Calculated properties

| formula | system | method | average dynamical charge of Mg, Born (transverse) [e] | average dynamical charge of Hf, Born (transverse) [e] | average dynamical charge of Zr, Born (transverse) [e] | average dynamical charge of O, Born (transverse) [e] |
|---|---|---|---|---|---|---|
| Hf0.75Zr0.25O2 (polar orthorhombic Pca2₁) doped with Mg on 6.25% of the cation sublattice and charge-balanced by vacancies on 3.12% of O sites | fully relaxed, single Hf23Zr7Mg2O62 SQS | r²SCAN+rVV10 | 2.27 | 5.16 | 5.24 | -2.58 |